Simulation summary

crystal, case, functional, remark, result
H3PO4-induced splitting of Ge(SiH3)3-OH (SiGe model cluster) at its Ge–O bond under aqueous conditions, "1 M etchant, +3 explicit H2O, direct reaction, no adduct formed", r2SCAN-D4/SMD//B3LYP-D4, this method missed its lab check, "Gibbs energy of the reactant complex relative to the separated reactants (25 °C) 8.9 kJ/mol; Gibbs energy of the transition state relative to the separated reactants (Ge-O forms, Ge-O breaks and 2 H transfers, 25 °C) 46.8 kJ/mol; Gibbs energy of the product complex relative to the separated reactants (25 °C) -3.1 kJ/mol"
H2SO5-induced oxidation in water of the Si–Ge linkage in a SiH(GeH3)2–GeH3 cluster representing SiGe, "3 additional explicit water molecules, 1 M preassociated etchant, single-step oxidation", ωB97M-V/SMD//B3LYP-D4, this method missed its lab check, "Gibbs energy of the reactant complex relative to the separated reactants (25 °C) 31.9 kJ/mol; Gibbs energy of the transition state relative to the separated reactants (Si-O forms, Ge-O forms, Si-Ge breaks, O-O breaks and 2 H transfers, 25 °C) 142.8 kJ/mol; Gibbs energy of the product complex relative to the separated reactants (25 °C) -396.2 kJ/mol"
"Ge–O bond-breaking reaction in aqueous HF2⁻ etching of SiGe oxide, modeled by the Ge(OH)3-OSiH3 cluster", "1 M etchant, no further explicit water, associative path", ωB97M-V/C-PCM//B3LYP-D4, "this method missed its lab check; with so few waters the separated reactants lie too high, so the etchant seems too reactive", "Gibbs energy of the reactant complex relative to the separated reactants (25 °C) -4.8 kJ/mol; Gibbs energy of the first transition state relative to the separated reactants (Ge-F forms, 25 °C) -3.1 kJ/mol; Gibbs energy of the intermediate relative to the separated reactants (adduct, 25 °C) -12.0 kJ/mol; Gibbs energy of the second transition state relative to the separated reactants (Ge-O breaks and H transfer, 25 °C) 18.0 kJ/mol; Gibbs energy of the product complex relative to the separated reactants (25 °C) -30.2 kJ/mol"
aqueous hydrolysis of the silicon–nitrogen bond by H2O in silicon nitride modeled as the SiF3-NHSiH3 cluster, "1 extra explicit H2O, pure water, associative mechanism", DLPNO-CCSD(T)/CBS//B3LYP-D4 plus ωB97M-V/SMD solvation, this method missed its lab check, "Gibbs energy of the reactant complex relative to the separated reactants (25 °C) 19.9 kJ/mol; Gibbs energy of the first transition state relative to the separated reactants (Si-O forms, 25 °C) 22.4 kJ/mol; Gibbs energy of the first intermediate relative to the separated reactants (adduct, 25 °C) 19.0 kJ/mol; Gibbs energy of the second transition state relative to the separated reactants (2 H transfers, 25 °C) 69.8 kJ/mol; Gibbs energy of the second intermediate relative to the separated reactants (adduct, 25 °C) -13.7 kJ/mol; Gibbs energy of the product complex relative to the separated reactants (25 °C) -34.4 kJ/mol"
"aqueous Si(OH)2F-GeH3 + HF2⁻ reaction (Si–Ge cleavage, SiGe cluster model)", "extra explicit waters: 3, etchant: 1 M, mechanism: associative", PBE0-D3(BJ)/SMD//B3LYP-D4, this method missed its lab check, "Gibbs energy of the reactant complex relative to the separated reactants (25 °C) 9.4 kJ/mol; Gibbs energy of the first transition state relative to the separated reactants (Si-F forms, 25 °C) 32.0 kJ/mol; Gibbs energy of the first intermediate relative to the separated reactants (adduct, 25 °C) 15.9 kJ/mol; Gibbs energy of the second transition state relative to the separated reactants (Si-Ge breaks, 25 °C) 46.0 kJ/mol; Gibbs energy of the second intermediate relative to the separated reactants (with the bond broken and a new group on the center, 25 °C) 12.9 kJ/mol; Gibbs energy of the third transition state relative to the separated reactants (3 H transfers, 25 °C) 16.0 kJ/mol"
aqueous cleavage of the Si-O bond of Si(CH=CH2)(CH3)2-OSiH3 (a cluster model of a silylated oxide or low-k film) by F⁻, "extra explicit waters: 3, etchant: 1 M, mechanism: associative", PBE0-D3(BJ)/SMD//B3LYP-D4, this method missed its lab check, "Gibbs energy of the reactant complex relative to the separated reactants (25 °C) 33.9 kJ/mol; Gibbs energy of the first transition state relative to the separated reactants (Si-F forms, 25 °C) 93.4 kJ/mol; Gibbs energy of the intermediate relative to the separated reactants (adduct, 25 °C) 79.7 kJ/mol; Gibbs energy of the second transition state relative to the separated reactants (Si-O breaks, 25 °C) 80.1 kJ/mol; Gibbs energy of the product complex relative to the separated reactants (25 °C) 55.9 kJ/mol"
H2O2-induced oxidation in water of the Si–Ge linkage in a Si(GeH3)(OH)2–GeH3 cluster representing SiGe, "explicit solvation by 4 extra waters, 1 molar etchant, oxidation in more than one elementary step", ωB97M-V/SMD//B3LYP-D4, this method missed its lab check, "Gibbs energy of the reactant complex relative to the separated reactants (25 °C) 15.8 kJ/mol; Gibbs energy of the first transition state relative to the separated reactants (Si-O forms and H transfer, 25 °C) 67.5 kJ/mol; Gibbs energy of the intermediate relative to the separated reactants (adduct, 25 °C) 65.1 kJ/mol; Gibbs energy of the second transition state relative to the separated reactants (Ge-O forms, Si-Ge breaks, O-O breaks and 2 H transfers, 25 °C) 84.4 kJ/mol; Gibbs energy of the product complex relative to the separated reactants (25 °C) -456.2 kJ/mol"